Calculated properties

Crystal & Symmetry & Theory & Remark & Result \\
\hline
Ni5Au & Cmmm & SevenNet-0 (machine-learned potential) & - & shear modulus (Hill average) 52.44 GPa; Young's modulus (Hill average) 144.9 GPa; Poisson's ratio (Hill average) 0.381; longitudinal speed of sound in a polycrystal 4.919 km/s; transverse speed of sound in a polycrystal 2.154 km/s; elastic Debye temperature 316.2 K \\
Co1 Mn1 Ni2 & P4/mmm, tetragonal & PET-OMat-S (machine-learned potential) & - & shear modulus (Hill average) 83.66 GPa; Young's modulus (Hill average) 213.0 GPa; elastic constant C11 198.2 GPa; elastic constant C12 133.9 GPa; elastic constant C13 123.5 GPa; elastic constant C33 255.5 GPa \\
Cs1 F6 Hg1 Li1 & P312, trigonal & PET-MAD-S 1.6 (machine-learned potential) & - & shear modulus (Hill average) 8.19 GPa; Young's modulus (Hill average) 22.26 GPa; elastic constant C11 36.86 GPa; elastic constant C12 21.44 GPa; elastic constant C13 18.74 GPa; elastic constant C33 44.32 GPa \\
Co3 Fe1 Ni3 & P63/m, hexagonal & MACE-MPA-0 (machine-learned potential) & - & shear modulus (Hill average) 91.84 GPa; Young's modulus (Hill average) 238.6 GPa; elastic constant C11 331.6 GPa; elastic constant C12 143.6 GPa; elastic constant C13 111.1 GPa; elastic constant C33 387.1 GPa \\
LiRhS2 & P-3m1 & AM05 & - & shear modulus (Hill average) 41.38 GPa; Young's modulus (Hill average) 104.5 GPa; elastic constant C11 169.6 GPa; elastic constant C12 59.71 GPa; elastic constant C13 39.92 GPa; elastic constant C33 86.54 GPa \\
Ir2 Mo1 Ni6 Rh6 W1 & I-42m, tetragonal & MACE-MPA-0 (machine-learned potential) & - & shear modulus (Hill average) 110.1 GPa; Young's modulus (Hill average) 289.2 GPa; highest zone-centre vibration of the computed cell 222.7 cm⁻¹; energy of mixing from MoIrRh3Ni3 and WIrRh3Ni3 in the P-4m2 structure 0.342 meV/atom; Poisson's ratio (Hill average) 0.313; longitudinal speed of sound in a polycrystal 5.632 km/s \\
Cd2 K2 S1 Se2 & C2/m, monoclinic & SevenNet-l3i5 (machine-learned potential) & - & shear modulus (Hill average) 8.19 GPa; Young's modulus (Hill average) 21.34 GPa; highest zone-centre vibration of the computed cell 296.0 cm⁻¹; Poisson's ratio (Hill average) 0.303; longitudinal speed of sound in a polycrystal 2.788 km/s; transverse speed of sound in a polycrystal 1.483 km/s \\
Pt3Au & Pm-3m & EAM (force field) & - & shear modulus (Hill average) 47.35 GPa; Young's modulus (Hill average) 130.2 GPa; energy of mixing from Pt and Au in the Fm-3m structure 65.53 meV/atom; Poisson's ratio (Hill average) 0.375; longitudinal speed of sound in a polycrystal 3.429 km/s; transverse speed of sound in a polycrystal 1.534 km/s \\
Ge1 Mg2 N4 Sn1 & Pc, monoclinic & PET-OMAD-S (machine-learned potential) & - & shear modulus (Hill average) 70.50 GPa; Young's modulus (Hill average) 180.7 GPa; highest zone-centre vibration of the computed cell 707.0 cm⁻¹; energy of mixing from MgGeN2 and MgSnN2 in the Pna21 structure 3.963 meV/atom; Poisson's ratio (Hill average) 0.281; longitudinal speed of sound in a polycrystal 6.959 km/s \\
Ca3HfSn2N6 & C2/m & SevenNet-0 (machine-learned potential) & - & shear modulus (Hill average) 64.76 GPa; Young's modulus (Hill average) 166.9 GPa; highest zone-centre vibration of the computed cell 530.7 cm⁻¹; energy of mixing from CaHfN2 and CaSnN2 in the R-3m structure 14.18 meV/atom; Poisson's ratio (Hill average) 0.288; longitudinal speed of sound in a polycrystal 5.816 km/s \\
In1 Se2 Y1 & R-3m, rhombohedral & r²SCAN & - & shear modulus (Hill average) 23.78 GPa; Young's modulus (Hill average) 59.75 GPa; elastic constant C11 75.54 GPa; elastic constant C12 20.68 GPa; elastic constant C13 25.47 GPa; elastic constant C33 73.19 GPa \\
Bi1 Pd12 Sb1 Y2 & I4/mmm, tetragonal & PET-OMAD-S (machine-learned potential) & - & shear modulus (Hill average) 57.25 GPa; Young's modulus (Hill average) 152.0 GPa; highest zone-centre vibration of the computed cell 193.7 cm⁻¹; energy of mixing from YPd6Sb and YPd6Bi in the P4/mmm structure 0.331 meV/atom; Poisson's ratio (Hill average) 0.328; longitudinal speed of sound in a polycrystal 4.453 km/s \\
Pb3 Se1 Sn3 Te5 & P2/m, monoclinic & PBEsol & - & shear modulus (Hill average) 29.06 GPa; Young's modulus (Hill average) 72.32 GPa; Poisson's ratio (Hill average) 0.244; longitudinal speed of sound in a polycrystal 3.393 km/s; transverse speed of sound in a polycrystal 1.973 km/s; elastic Debye temperature 206.6 K \\
Al3 Mg2 Ni1 & P63/mmc, hexagonal & SevenNet-l3i5 (machine-learned potential) & - & shear modulus (Hill average) 34.27 GPa; Young's modulus (Hill average) 89.63 GPa; elastic constant C11 118.6 GPa; elastic constant C12 58.18 GPa; elastic constant C13 54.63 GPa; elastic constant C33 127.2 GPa \\
Cd1 Mg1 P4 Zn4 & C2/m, monoclinic & PET-OMat-S (machine-learned potential) & - & shear modulus (Hill average) 25.49 GPa; Young's modulus (Hill average) 67.91 GPa; highest zone-centre vibration of the computed cell 299.3 cm⁻¹; energy of mixing from MgZn2P2 and CdZn2P2 in the P-3m1 structure 5.095 meV/atom; Poisson's ratio (Hill average) 0.332; longitudinal speed of sound in a polycrystal 4.618 km/s \\
Au3 Sn2 Sr1 & C2/m, monoclinic & PET-MAD-S 1.6 (machine-learned potential) & - & shear modulus (Hill average) 9.39 GPa; Young's modulus (Hill average) 26.65 GPa; Poisson's ratio (Hill average) 0.420; longitudinal speed of sound in a polycrystal 2.497 km/s; transverse speed of sound in a polycrystal 0.929 km/s; elastic Debye temperature 109.9 K \\
Ge1 Ni1 Ta2 & P21/m, monoclinic & PET-OMat-S (machine-learned potential) & - & shear modulus (Hill average) 63.56 GPa; Young's modulus (Hill average) 171.3 GPa; Poisson's ratio (Hill average) 0.348; longitudinal speed of sound in a polycrystal 4.548 km/s; transverse speed of sound in a polycrystal 2.196 km/s; elastic Debye temperature 294.5 K \\
Ag1 Ga1 P2 Se6 & C2, monoclinic & MACE-MPA-0+D3(BJ) (machine-learned potential) & - & shear modulus (Hill average) 16.74 GPa; Young's modulus (Hill average) 43.56 GPa; highest zone-centre vibration of the computed cell 456.4 cm⁻¹; Poisson's ratio (Hill average) 0.301 \\
H3 Lu3 Se1 Te2 & R32, rhombohedral & vdW-DF-cx & - & shear modulus (Hill average) 61.88 GPa; Young's modulus (Hill average) 148.4 GPa; highest zone-centre vibration of the computed cell 1042 cm⁻¹; Poisson's ratio (Hill average) 0.199; longitudinal speed of sound in a polycrystal 4.215 km/s; transverse speed of sound in a polycrystal 2.584 km/s \\
CsBrF & I4/mmm & HSE06 & - & shear modulus (Hill average) 6.66 GPa; Young's modulus (Hill average) 17.66 GPa; elastic constant C11 23.53 GPa; elastic constant C12 10.60 GPa; elastic constant C13 11.38 GPa; elastic constant C33 45.09 GPa \\
Fe3Co2Ni & P3m1 & PET-OMat-S (machine-learned potential) & not the ground state & shear modulus (Hill average) 67.97 GPa; Young's modulus (Hill average) 174.3 GPa; elastic constant C11 264.1 GPa; elastic constant C12 88.87 GPa; elastic constant C13 45.97 GPa; elastic constant C33 310.2 GPa \\
Ca1 Ru2 S6 & P-31m, trigonal & SevenNet-0 (machine-learned potential) & - & shear modulus (Hill average) 28.39 GPa; Young's modulus (Hill average) 76.53 GPa; elastic constant C11 119.8 GPa; elastic constant C12 72.81 GPa; elastic constant C13 55.21 GPa; elastic constant C33 149.1 GPa \\
BaSr3Sb4H4 & P1 & PET-OMat-S (machine-learned potential) & - & shear modulus (Hill average) 14.37 GPa; Young's modulus (Hill average) 37.12 GPa; highest zone-centre vibration of the computed cell 3739 cm⁻¹; Poisson's ratio (Hill average) 0.292; longitudinal speed of sound in a polycrystal 3.260 km/s; transverse speed of sound in a polycrystal 1.768 km/s \\
Al3 N7 Sc4 & R3m, rhombohedral & SevenNet-0 (machine-learned potential) & - & shear modulus (Hill average) 108.8 GPa; Young's modulus (Hill average) 286.2 GPa; elastic constant C11 413.0 GPa; elastic constant C12 206.6 GPa; elastic constant C13 155.2 GPa; elastic constant C33 473.3 GPa \\